Compound; Symmetry; Functional; Result
LaAuAl4Ge2; R-3m; r2SCAN; "Fermi-level DOS projected onto La 5d orbitals (per eV per La atom) 0.54; Fermi-level DOS projected onto La 4f orbitals (per eV per La atom) 0.063; Fermi-level DOS projected onto Au 5d orbitals (per eV per Au atom) 0.024; Fermi-level DOS projected onto Al 3p orbitals (per eV per Al atom) 0.11; Fermi-level DOS projected onto Ge 4s orbitals (per eV per Ge atom) 0.011; Fermi-level DOS projected onto Ge 4p orbitals (per eV per Ge atom) 0.13"
Zr4Fe2In5; P2/m; r2SCAN; "Fermi-level DOS projected onto Zr 4d orbitals (per eV per Zr atom) 0.59; Fermi-level DOS projected onto Fe 3d orbitals (per eV per Fe atom) 0.47; Fermi-level DOS projected onto In 5s orbitals (per eV per In atom) 0.025; Fermi-level DOS projected onto In 5p orbitals (per eV per In atom) 0.26"
Hf2NiPt9; P4/mmm; r2SCAN; "Fermi-level DOS projected onto Hf 5d orbitals (per eV per Hf atom) 0.20; Fermi-level DOS projected onto Ni 3d orbitals (per eV per Ni atom) 0.97; Fermi-level DOS projected onto Pt 5d orbitals (per eV per Pt atom) 0.62"
Fe7Ni5P4; P1; r2SCAN; "Fermi-level DOS projected onto Fe 3d orbitals (per eV per Fe atom) 0.68; Fermi-level DOS projected onto Ni 3d orbitals (per eV per Ni atom) 0.43; Fermi-level DOS projected onto P 3p orbitals (per eV per P atom) 0.19"